{"compound": "PbCdSn2Te4", "space_group": "P2/m", "method": "r2SCAN-L", "cell volume per atom [Å³/atom]": 32.1}